First-principles data

[r2SCAN+rVV10] H-saturated 4H-SiC(000-1) (one H on each topmost C) after 3.1 HCl/nm² of adsorption, cell area 0.98 nm² (remark: a rebuilt layer, which a real surface needn't reach; from a provisional projection; on the hexagonally stacked one of this polytype's two terraces): mean ICOHP of the intact back bonds to C before the modification (lifted surface Si bonded to 3 Cl of the added atoms) = -7.27 eV, mean ICOHP of the intact back bonds to C after the modification (lifted surface Si bonded to 3 Cl of the added atoms) = -7.40 eV
[r2SCAN+rVV10] diamond(100)-(2×1), with one H on each dimer atom, after replacing 7.9 H per nm² by F, cell area 1.01 nm² (remark: from a provisional projection): mean ICOHP of the intact back bonds to C before the modification (surface C bonded to 1 F of the added atoms) = -10.07 eV, mean ICOHP of the intact back bonds to C after the modification (surface C bonded to 1 F of the added atoms) = -10.32 eV